First-principles data

With DFT-LDA, we obtain for GeSiCSn in R3m a lowest optical-branch frequency at the BZ center (negative for an imaginary mode) of 93.93 cm^-1. Calculations on Ga3Al2AsN2P2 in Cm with GGA-PBEsol yield a volume per atom of 16.4 Å³/atom. Calculations on rhombohedral Ta$_{2}$WB$_{6}$ in R$\bar{3}$m, No. 166 with r²SCAN (remark: without LO-TO splitting) yield a highest phonon wavenumber at q = 0 (without LO–TO splitting) of 862 cm^-1. Calculations on trigonal In$_{2}$Ga$_{6}$Se$_{7}$S in P3m1, No. 156 ((0001) plane strained biaxially by +1%, remaining dimensions unchanged) with r2SCAN+D3(BJ) yield a lowest optical-branch frequency at the BZ center (negative for an imaginary mode) of 11.08 cm^-1.